Simulation summary

rutile VO2 (P42/mnm), (001) surface, 7.1 Å film; WC; work function 4.82 eV [lab value: VO2 (P21/c): work function = 4.81 eV]
B2 Co2 Fe1 Ni1 (Cm), neutral iron monovacancy, 36-atom host supercell, chemical potentials taken from the elemental phases; PET-OMat-S (machine-learned potential); defect formation energy 1.73 eV